compound  case  theory  remark  result
Y_Hf substitution in the TiN(001)/amorphous HfO2/TiN(001) sandwich containing 5.2 extra O per nm²  2.8 Å from the electrode's outer plane at interface 1, at a site bonded to 1 N + 7 O, 8.6×10¹³ per cm²  r²SCAN  one site in one model; not checked against measurements  formation energy at the electrode Fermi level, referenced to hcp Y and hcp Hf -0.10 eV
Ge on Al's site in a stack of amorphous Al2O3 between Mo(110) electrodes with 6.2 more O per nm²  2.4 Å from the electrode's outer plane at interface 1, at a site bonded to 5 O, 8.9×10¹³ per cm²  HSE  one site in one model; includes a wider rearrangement of the stack; a hybrid's energy for a metal is a doubtful reference; not checked against measurements  formation energy at the electrode's Fermi level (against Ge and fcc Al) 3.62 eV
Al_Zr substitution in the TiN(001)/amorphous ZrO2/TiN(001) sandwich containing 5.2 extra O per nm²  2.5 Å from the electrode's outer plane at interface 1, at a site bonded to 1 N + 6 O, 8.6×10¹³ per cm²  HSE  one site in one model; includes a wider rearrangement of the stack; a hybrid's energy for a metal is a doubtful reference; not checked against measurements  formation energy at the electrode's Fermi level, against fcc Al and hcp Zr 2.24 eV